{"compound": "InGaZnO4 glass", "system": "one Ar atom, guest stationary in the most stable position of one cell, its centre 2.1 Å from the nearest atom of the empty glass, nearest guest–host pair Ar–O at 2.70 Å", "method": "r²SCAN+rVV10", "remark": "a learned potential made the glass; bonds of the glass change", "Bader charge on Ar [e]": -0.03, "maximum atomic displacement of the glass [Å]": 0.92, "glass-network distortion energy ΔE_dist [eV]": 0.86, "strain energy remaining after removal of the gas [eV]": 0.07}